Simulation summary

At the GGA-PBEsol level, Ta₂VC₃ [P6̄, #174] shows a theoretical band gap of 0.00 eV.
According to SCAN, wurtzite CdSe has a theoretical band gap of 0.98 eV. Measurements on it find a band gap of 1.74 eV (hexagonal).
At the GGA-PBE level, Fe₂PtPdNi₈ [P2/m, #10] (+3% biaxial strain in the (001) plane, other dimensions held) shows a theoretical band gap of 0.00 eV.
At the HSE level, cubic SrRuO₃ (at 12 GPa) (remark: not the ground state) shows a theoretical band gap of 0.00 eV. As measured, SrRuO3 (phase not stated) at ambient pressure has a band gap of 0 eV (metallic, no gap).
According to r²SCAN, KSe4Cl [F-43m] (at 4.5 GPa) has a theoretical band gap of 0.00 eV.
According to GGA-PBE, wurtzite AlSb has a theoretical band gap of 0.94 eV. In the lab, AlSb (F-43m) shows a band gap of 1.62 eV (300 K).
At the GGA-PBE level, Mg₃PbS₄ [Pm3̄m, #221] shows a theoretical band gap of 0.00 eV.
According to HSE, InB7N8 [Cmm2] (at 4 GPa) has a theoretical band gap of 3.71 eV.
At the MS2 level, ZrNi [P-6m2] (at 7.5 GPa) shows a theoretical band gap of 0.00 eV. In the lab, ZrNi (CrB type, Cmcm) at ambient pressure shows a band gap of 0 eV (a metal, no gap).
According to PBEsol+D3(BJ), InB₃N₃P [Pmm2, #25] has a theoretical band gap of 0.19 eV.
At the HSE06@PBE level, GaAl2PAs2 [P3m1] (+0.5% uniaxial strain along [0001]) shows a theoretical band gap of 1.91 eV.
According to GGA-PBE, GePb₈C [Imm2, #44] has a theoretical band gap of 0.00 eV.
At the GLLB-SC level, ScGe₂SbTe₅ [P3m1, #156] (-0.5% uniaxial strain along [1-100]) shows a theoretical band gap of 0.69 eV.
According to LDA, WMoS3Te [P3m1] (-3% biaxial strain in the (0001) plane) has a theoretical band gap of 0.53 eV.
According to AM05, TiSiC2 [P63mc] has a theoretical band gap of 1.14 eV.
At the rSCAN level, Al₃SbP₂As₂ [Fmm2, #42] shows a theoretical band gap of 0.00 eV.
At the HSE level, ordered In₀.₂₅Al₀.₇₅P [R3m, #160] shows a theoretical band gap of 1.90 eV.
At the WC level, ScGa2AlO6 [Cm] shows a theoretical band gap of 2.89 eV.
At the AM05 level, CuAu-I ordered In₀.₅Ga₀.₅As (+1.5% uniaxial strain along [110]) shows a theoretical band gap of 0.00 eV. Experiment gives In0.5Ga0.5As (alloy) a band gap of 0.8 eV (polycrystal, 100 K, direct, n = 5e16 to 2.5e18 cm-3, photoconductivity).
At the vdW-DF level, MoWO₅ [Amm2, #38] shows a theoretical band gap of 0.00 eV.
At the HSE06@PBE level, AlBN2 [P3m1] (-1.5% biaxial strain in the (0001) plane) shows a theoretical band gap of 4.72 eV.
At the HSE03 level, HgTe [Fm3̄m, #225] (on the lattice of PbTe) shows a theoretical band gap of 0.00 eV. When unstrained HgTe (zincblende, F-43m) is measured, the band gap is 0.0 eV (298 K, zero-gap, direct).
At the rev-vdW-DF2 level, ClF₃ [Cmc2₁, #36] shows a theoretical band gap of 2.59 eV.
At the HSE level, WS3 [I4/mcm] (at 3 GPa) shows a theoretical band gap of 0.00 eV.
At the LDA level, HfPdSi₄ [F222, #22] (at 20 GPa) shows a theoretical band gap of 0.00 eV.
At the LDA level, ordered Cd₀.₅Hg₀.₂₅Zn₀.₂₅Te [Cm, #8] shows a theoretical band gap of 0.00 eV.
At the GW (G0W0@PBE) level, ordered Sr₀.₅Ca₀.₅F₂ [R3̄m, #166] (-1.5% biaxial strain in the (0001) plane) shows a theoretical band gap of 10.35 eV.
According to HSE06@PBE, SnSi₅C₆ [P3m1, #156] (at 5 GPa) has a theoretical band gap of 1.68 eV.
At the revTPSS level, BaCa3O4 [C2/m] (on the lattice of SrCa3O4) shows a theoretical band gap of 2.79 eV.
According to GW (G0W0@PBE), K₂SnCl₆ [Fm3̄m, #225] has a theoretical band gap of 4.68 eV.
At the HSE06@PBE level, KInP2S7 [C2] (-1.5% biaxial strain in the (010) plane) shows a theoretical band gap of 3.16 eV.
At the GW (G0W0@PBE) level, TlPbI3 [Pm-3m] shows a theoretical band gap of 2.11 eV. When TlPbI3 (Cmcm) is measured, the band gap is 2.3 eV.